First-principles data

When Au5SbS4 (space group Pbcm) is calculated with r²SCAN+rVV10, the magnetic moment is 0.00 μB per atom.
When ZnS (space group P4_2/mnm) is calculated with r²SCAN+rVV10, the magnetic moment is 0.00 μB per atom.
When Mn3Cu4Si (space group R-3m) is calculated with r²SCAN, the magnetic moment is 0.00 μB per atom.
When MgMnScO4 (space group R3m) is calculated with r²SCAN (remark: the magnetic order is undecided), the magnetic moment is 0.00 μB per atom.
We ran r²SCAN+U on BaSr2Cu3O6 (space group P6/mmm) (remark: the magnetic order is undecided) and found that its magnetic moment is 0.00 μB per atom.
We ran r²SCAN on Cs3Na2Al3TiF18 (space group Cm) and found that its magnetic moment is 0.00 μB per atom.
When MnFe6In3GaTiO18 (space group Pc) is calculated with r²SCAN+U (remark: the magnetic order is undecided), the magnetic moment is 0.00 μB per atom.
We ran r²SCAN on CdZnGe2As4 (space group I-4) and found that its magnetic moment is 0.00 μB per atom.
When Y2CoTi2N5 (space group P-1) is calculated with r²SCAN, the magnetic moment is 0.00 μB per atom.
We ran r²SCAN on ZrPdB (space group P-3m1) and found that its magnetic moment is 0.00 μB per atom.
We ran r²SCAN on SrTi3Au5 (space group Pmma) and found that its magnetic moment is 0.00 μB per atom.
We ran r²SCAN+rVV10 on ZrWMoO7 (space group P1) and found that its magnetic moment is 0.01 μB per atom.
When SnIr2O7 (space group P2_1/c) is calculated with r²SCAN+rVV10, the magnetic moment is 0.00 μB per atom.
We ran r²SCAN+rVV10 on InNbRuS5 (space group P1) and found that its magnetic moment is 0.00 μB per atom.
We ran r²SCAN+rVV10 on Ta3SiBi2 (space group Cm) and found that its magnetic moment is 0.00 μB per atom.
When TaMo2GaB4 (space group Pmmm) is calculated with r²SCAN, the magnetic moment is 0.00 μB per atom.
When Sr4O3 (space group C2/m) is calculated with r²SCAN (remark: the magnetic order is undecided), the magnetic moment is 0.02 μB per atom.
We ran r²SCAN on ZnSiP2 (space group P-4m2) and found that its magnetic moment is 0.00 μB per atom.
We ran PBEsol on V2CrH6 (space group Immm) and found that its magnetic moment is 0.00 μB per atom.
We ran LAK on LiCaP (space group P6_3/mmc) and found that its magnetic moment is 0.00 μB per atom.
When SnGe2O5 (space group P-3) is calculated with r²SCAN+rVV10, the magnetic moment is 0.00 μB per atom.
When Ba2NiPdO5 (space group Cmmm) is calculated with r²SCAN+U, the magnetic moment is 0.00 μB per atom.
We ran HSE06 on Li8MnCr(PO4)2P2 (space group P-4) (remark: the magnetic order is undecided) and found that its magnetic moment is 0.05 μB per atom.
When Li8LuScTi4Te13 (space group P3m1) is calculated with r²SCAN (remark: the magnetic order is undecided), the magnetic moment is 0.15 μB per atom.
When Hf3Co4Pd2In3 (space group I4/mmm) is calculated with r²SCAN, the magnetic moment is 0.00 μB per atom.
We ran r²SCAN on SrAl2Ge2 (space group I4/mmm) and found that its magnetic moment is 0.00 μB per atom.
When Ba3Nb2Mo2O12 (space group Fdd2) is calculated with r²SCAN, the magnetic moment is 0.00 μB per atom.
We ran revTPSS on ScNiCuGa (space group F-43m) and found that its magnetic moment is 0.00 μB per atom.
When TbTiVN4 (space group P4/nmm) is calculated with r²SCAN (remark: 4f moments left out), the magnetic moment is 0.00 μB per atom.
We ran r²SCAN+rVV10 on MoOBr2 (space group Immm) and found that its magnetic moment is 0.00 μB per atom.
We ran r²SCAN on Th2FeRuC2H2 (space group Pmmm) and found that its magnetic moment is 0.00 μB per atom.
We ran r²SCAN on W5MnIr6 (space group Pmm2) and found that its magnetic moment is 0.00 μB per atom.